{"compound": "non-polar orthorhombic Hf0.5Zr0.5O2 (space group Pbcn) co-doped with 3.12 cat.% Si and 3.12 cat.% Ce", "system": "fully relaxed, single Hf15Zr15SiCeO64 SQS", "method": "r2SCAN+rVV10", "effective CN of Si": 5.8, "mean Si bond length [angstrom]": 1.838, "effective CN of Hf": 5.8, "mean Hf bond length [angstrom]": 2.081, "effective CN of Zr": 5.8, "mean Zr bond length [angstrom]": 2.095}